DFT results

compound, symmetry, system, method, remark, result
AgCaF3, Pnma, "(010)-oriented surface, AgF termination above F, from the bulk band edges", DFT (r2SCAN), -, electron affinity (EA) 3.8 eV
W5Si3-type Cr5Si3, -, dilute B substitutional on Si (B(Si)), DFT (r2SCAN), with a chemical potential of -0.35 eV for the replaced atom, solution enthalpy referenced to the pure solute element -0.23 eV